Computed values

SiSn in P-6m2 (at 0.5 gigapascals) was studied in SCAN0, where its theoretical bandgap equals 1.4 eV.

Within DFT (PBEsol), Rb2TlKH4 in Cmmm (lattice fixed to that of CsRb2KH4) is found to have a theoretical bandgap of 1.4 eV.